Simulation summary

PBEsol on HSE06 geometries run on 2H-AlN, Hf_Al-Li_Al complex, charge +1, spin 1, about Cs symmetry, nucleus: Al with 4 N at 1.87 to 1.91 Å, 1.91 Å from the atom with the most spin, mean of 2 alike (remark: the isotropic part lacks core polarization) finished: isotropic hyperfine parameter a for ²⁷Al = -9.87 MHz, ²⁷Al anisotropic hyperfine constant b (A∥ = a + 2b) = 0.60 MHz
HSE06 run on alpha-Al2O3 (R-3c), F on O's site next to Mg on Al's site, charge +1, spin 1/2, about C1 symmetry, nucleus: Al with 6 O at 1.83 to 1.98 Å, 1.88 Å from the atom with the most spin (remark: HSE06, which gave the structure, may spread the hole too far; the isotropic part lacks core polarization) finished: isotropic hyperfine parameter a for ²⁷Al = -22.0 MHz, ²⁷Al anisotropic hyperfine constant b (A∥ = a + 2b) = 0.90 MHz